Formula; Symmetry; Case; Functional; Remark; Result; expt.
SnSi3O8; C2/m; In substituting for Si (site 1 of 2), 1 in 9; MACE-MPA-0 (machine-learned potential); -; substitution energy 4.66 eV; -
Ge7C; P-43m, cubic; substitutional nitrogen impurity at the carbon site, 1 in 4; DFT (PBEsol); -; density of states within about 0.4 eV of the Fermi level 0.160 states/eV per atom; -
ZB indium phosphide; -; (110) slab, 14.5 Å film; r2SCAN meta-GGA; -; electron affinity 4.04 eV; electron affinity = 4.38 eV (single crystal, (110) face, photoelectric threshold minus gap)
Ti3Se4; P63/m; P substituting for Se (4-fold site), 1 in 16; DFT (PBEsol); -; density of states within about 0.4 eV of the Fermi level 0.554 states/eV per atom; -
InGa2AlO6; R3, rhombohedral; substitutional germanium impurity at the aluminum site, 1 in 4; r2SCAN meta-GGA; -; "lattice constant a 5.103 Å; lattice constant c 13.73 Å; mean distance from the doped site to its 6 nearest neighbours 1.938 Å; change in volume per atom 1.931 %"; -
Ga3AlAs2Bi2; Pm; -; WC; -; density of states within about 0.4 eV of the Fermi level 0.115 states/eV per atom; -
Mo4SSe4Te3; Pm, monoclinic; -; r2SCAN meta-GGA; doubtful: it includes the strain energy of another functional's geometry; formation energy -0.60 eV per atom; -
AlGa2As3; P3m1; (11-20) surface, 10.0 Å film; r2SCAN meta-GGA; -; surface energy 0.77 J/m²; -